Computed values

* InAlSiS4 (space group Fdd2): r²SCAN with independent particles and HSE06's gap, at 589 nm birefringence at 589 nm (if below the direct band gap) 0.085, n at 589 nm (for ħω < direct Eg) 2.42
* Rb6(TeO3)TeF2 (space group P3m1): r²SCAN with independent particles and HSE06's gap, at 589 nm birefringence at 589 nm (if below the direct band gap) 0.072, n at 589 nm (for ħω < direct Eg) 1.87
* Hg3Ge3Si5O17 (space group P1): r²SCAN with independent particles and HSE06's gap, at 589 nm birefringence at 589 nm (if below the direct band gap) 0.443, n at 589 nm (for ħω < direct Eg) 1.77
* Sr3InRhO6 (space group R-3c): r²SCAN+rVV10 with independent particles and HSE06's gap, at 589 nm birefringence at 589 nm (if below the direct band gap) 0.156, n at 589 nm (for ħω < direct Eg) 2.13
* GaO (space group Pnnm): r²SCAN+rVV10 with independent particles and HSE06's gap, at 589 nm birefringence at 589 nm (if below the direct band gap) 0.240, n at 589 nm (for ħω < direct Eg) 2.06
* KY(TeO3)2 (space group Pnma): r²SCAN with independent particles and HSE06's gap, at 589 nm birefringence at 589 nm (if below the direct band gap) 0.109, n at 589 nm (for ħω < direct Eg) 1.90
* Cd2WS4Cl2 (space group C222): r²SCAN+rVV10 with independent particles and HSE06's gap, at 589 nm birefringence at 589 nm (if below the direct band gap) 0.190, n at 589 nm (for ħω < direct Eg) 2.53
* NaMg2TcN4 (space group Pmn21): r²SCAN with independent particles and HSE06's gap, at 589 nm birefringence at 589 nm (if below the direct band gap) 0.038, n at 589 nm (for ħω < direct Eg) 2.53
* K4ZrTe3Se (space group Pnma): r²SCAN+rVV10 with independent particles and HSE06's gap, at 589 nm birefringence at 589 nm (if below the direct band gap) 0.093, n at 589 nm (for ħω < direct Eg) 2.26
* Zn2Mo3O8 (space group P213): r²SCAN with independent particles and HSE06's gap, at 589 nm birefringence at 589 nm (if below the direct band gap) 0.000, n at 589 nm (for ħω < direct Eg) 3.11
* ScGa2Cl4F (space group P4/mmm): r²SCAN+rVV10 with independent particles and HSE06's gap, at 589 nm birefringence at 589 nm (if below the direct band gap) 0.036, n at 589 nm (for ħω < direct Eg) 2.10
* CsBr2Cl (space group R3m): r²SCAN+rVV10 with independent particles and HSE06's gap, at 589 nm birefringence at 589 nm (if below the direct band gap) 1.066
* SnMoO4 (space group P213): r²SCAN with independent particles and HSE06's gap, at 589 nm birefringence at 589 nm (if below the direct band gap) 0.000, n at 589 nm (for ħω < direct Eg) 2.25
* antifluorite Rb2Te (space group Fm-3m): r²SCAN with independent particles and HSE06's gap, at 589 nm birefringence at 589 nm (if below the direct band gap) 0.000, n at 589 nm (for ħω < direct Eg) 1.98
* Sr5Hg7Ti12O36 (space group Immm): r²SCAN with independent particles and HSE06's gap, at 589 nm birefringence at 589 nm (if below the direct band gap) 0.038, n at 589 nm (for ħω < direct Eg) 2.59
* HgNbO3 (space group I4122): r²SCAN with independent particles and HSE06's gap, at 589 nm birefringence at 589 nm (if below the direct band gap) 0.211, n at 589 nm (for ħω < direct Eg) 2.48
* NbSbO4 (space group Pna21): r²SCAN with independent particles and HSE06's gap, at 589 nm birefringence at 589 nm (if below the direct band gap) 0.044, n at 589 nm (for ħω < direct Eg) 2.41
* Ag2PdCl4 (space group P4/mmm): r²SCAN+rVV10 with independent particles and HSE06's gap, at 589 nm birefringence at 589 nm (if below the direct band gap) 0.249, n at 589 nm (for ħω < direct Eg) 2.15
* HgTe2O5 (space group Pbcn): r²SCAN with independent particles and HSE06's gap, at 589 nm birefringence at 589 nm (if below the direct band gap) 0.025, n at 589 nm (for ħω < direct Eg) 2.15
* Sr3MgTiN4 (space group Pnna): r²SCAN with independent particles and HSE06's gap, at 589 nm birefringence at 589 nm (if below the direct band gap) 0.090, n at 589 nm (for ħω < direct Eg) 2.42
* Na3Hg6Sn4F23 (space group P1): r²SCAN with independent particles and HSE06's gap, at 589 nm birefringence at 589 nm (if below the direct band gap) 0.648, n at 589 nm (for ħω < direct Eg) 1.91
* BaHfN2 (space group P4/nmm): r²SCAN with independent particles and HSE06's gap, at 589 nm birefringence at 589 nm (if below the direct band gap) 0.066, n at 589 nm (for ħω < direct Eg) 2.69
* Ca3AsCl3 (space group Pm-3m): r²SCAN with independent particles and HSE06's gap, at 589 nm birefringence at 589 nm (if below the direct band gap) 0.000, n at 589 nm (for ħω < direct Eg) 2.16
* Ba2OTe (space group P4/nmm): r²SCAN+rVV10 with independent particles and HSE06's gap, at 589 nm birefringence at 589 nm (if below the direct band gap) 0.090, n at 589 nm (for ħω < direct Eg) 2.34
* TeBr2Cl2 (space group I-42m): r²SCAN+rVV10 with independent particles and HSE06's gap, at 589 nm birefringence at 589 nm (if below the direct band gap) 0.191, n at 589 nm (for ħω < direct Eg) 2.36
* Hf2TaO2N3 (space group Cmcm): r²SCAN with independent particles and HSE06's gap, at 589 nm birefringence at 589 nm (if below the direct band gap) 0.448, n at 589 nm (for ħω < direct Eg) 2.54
* AcTeBr (space group Pmmn): r²SCAN with independent particles and HSE06's gap, at 589 nm birefringence at 589 nm (if below the direct band gap) 0.342, n at 589 nm (for ħω < direct Eg) 2.34
* InSiP2N5 (space group P212121): r²SCAN with independent particles and HSE06's gap, at 589 nm birefringence at 589 nm (if below the direct band gap) 0.099, n at 589 nm (for ħω < direct Eg) 2.41
* Zn2SbBF4 (space group Pna21): r²SCAN+rVV10 with independent particles and HSE06's gap, at 589 nm birefringence at 589 nm (if below the direct band gap) 0.155, n at 589 nm (for ħω < direct Eg) 2.17